La₃Pt₂Ga₃ in Cmcm was studied in r2SCAN meta-GGA, where its Ga–Ga nearest-neighbor distance equals 2.43 Å, its nearest-neighbour Pt–Ga distance equals 2.56 Å and its nearest-neighbour La–Pt distance equals 3.10 Å.

LaCuAl₄ in Cmcm was studied in r2SCAN meta-GGA, where its imaginary part of the dielectric constant due to interband transitions at 0.5 eV equals 70, its imaginary part of the dielectric constant due to interband transitions at 0.75 eV equals 56, its imaginary part of the dielectric constant due to interband transitions at 1 eV equals 44, its imaginary part of the dielectric constant due to interband transitions at 1.25 eV equals 41, its imaginary part of the dielectric constant due to interband transitions at 1.5 eV equals 32 and its imaginary part of the dielectric constant due to interband transitions at 2 eV equals 31.

V₂MnNi₉ in P4/mmm was studied in r2SCAN meta-GGA, where its unscreened intraband plasma energy equals 2.17 eV, its lowest principal unscreened plasma frequency equals 1.80 eV, its lowest plasmon energy ħω_pl equals 10.90 eV, its localised surface plasmon Q factor (−ε_1/ε_2) for 633 nm light equals 0.08, its opaque-surface solar absorptance α_sol equals 32 % and its light transmittance τ_v of a 10 nm layer equals 9 %.

ordered La₂AsTe₀.₅S₀.₅ in Imma was studied in r2SCAN+rVV10, where its imaginary part of the dielectric constant due to interband transitions at 0.5 eV equals 8.0, its imaginary part of the dielectric constant due to interband transitions at 0.75 eV equals 3.6, its imaginary part of the dielectric constant due to interband transitions at 1 eV equals 1.6, its imaginary part of the dielectric constant due to interband transitions at 1.25 eV equals 0.81, its imaginary part of the dielectric constant due to interband transitions at 1.5 eV equals 0.56 and its imaginary part of the dielectric constant due to interband transitions at 2 eV equals 1.5.

K₂SrInAs₂ in Pmc2₁ was studied in r2SCAN+rVV10, where its perceptual lightness L* equals 63, its redness (a*) equals -3, its CIELAB b* equals 1 and its C* value in CIELAB color space equals 3.

Sc4Nb2Ge3C3 in C2/c was studied in r2SCAN meta-GGA, where its resistivity × MFP, worst axis equals 54.8 ×10⁻¹⁶ Ω m².

Within r2SCAN+rVV10, C₈H₈BrNO₂ in P2₁ is found to have an average electron effective mass of 5.00 m_0.

Within r2SCAN meta-GGA, TaNi2Ir in Cmcm is found to have a magnitude of the Ni quadrupole coupling constant of 6.48 MHz and a Ni NQR frequency ν_NQR (highest line) of 3.54 MHz.

Within r2SCAN+rVV10, trigonal Bi₂Ge₂Te₅ is found to have a calculated E_g^SOC of 0.00 eV.

CaPdF₅ in C2/c was studied in r2SCAN meta-GGA, where its zz component of the Ca electric-field-gradient tensor in its principal axis system equals -1.65 ×10²¹ V/m², its asymmetry parameter η of the Ca EFG tensor equals 0.30, its magnitude of the Ca quadrupole coupling constant equals 1.63 MHz and its Ca NQR frequency ν_NQR (highest line) equals 0.345 MHz.

Within r2SCAN+rVV10, KGaBiH in P3m1 is found to have a zz component of the K electric-field-gradient tensor in its principal axis system of 0.66 ×10²¹ V/m², an asymmetry parameter η of the K EFG tensor of 0.00, a magnitude of the K quadrupole coupling constant of 0.969 MHz, a K NQR frequency ν_NQR (highest line) of 0.485 MHz, a zz component of the Ga electric-field-gradient tensor in its principal axis system of -5.18 ×10²¹ V/m² and an asymmetry parameter η of the Ga EFG tensor of 0.00.

NiPdZnGa in P4mm was studied in r2SCAN meta-GGA, where its Ni 3d orbital occupancy per atom equals 9.0, its centre of gravity of the occupied Ni 3d states with respect to the Fermi energy equals -1.99 eV, its Pd 4d orbital occupancy per atom equals 9.4, its centre of gravity of the occupied Pd 4d states with respect to the Fermi energy equals -3.61 eV, its Zn 3d orbital occupancy per atom equals 10 and its centre of gravity of the occupied Zn 3d states with respect to the Fermi energy equals -7.54 eV.

Within r2SCAN meta-GGA, La₂Ru₃Si₅ in Ibam is found to have an intensity reflection coefficient at 450 nm of 41 %, an intensity reflection coefficient at 550 nm of 45 %, an intensity reflection coefficient at 633 nm of 46 % and an intensity reflection coefficient at 650 nm of 46 %.

Na₃DyI₆ in C2 was studied in r2SCAN+rVV10, where its energy offset between the first and second valence bands equals 0.00 eV.

Within r2SCAN meta-GGA, Ag₂Au₆Ga in Immm is found to have an Ag 4d contribution to N(E_F) in states per eV per Ag atom of 0.037, an Au 5d contribution to N(E_F) in states per eV per Au atom of 0.069, a Ga 4s contribution to N(E_F) in states per eV per Ga atom of 0.082 and a Ga 4p contribution to N(E_F) in states per eV per Ga atom of 0.39.

Within r2SCAN+rVV10, LiCa₂PuTe₄ in P2/m is found to have a Pu spin moment magnitude (with SOC) of 4.77 μ_B.